First-principles data

## hexagonal La2O3 [P-3m1], Ge–H complex (Ge_La–H_i), charge +1, spin 1/2, about Cs symmetry, nucleus: La with 7 O at 2.34 to 2.68 Å, 3.46 Å from the atom with the most spin, mean of 2 alike
HSE06 results
remark: this charge is never the stable one; the isotropic part lacks core polarization
isotropic hyperfine constant a_iso of ¹³⁹La: 16.7 MHz
b(¹³⁹La) (A∥ = a_iso + 2b): 0.84 MHz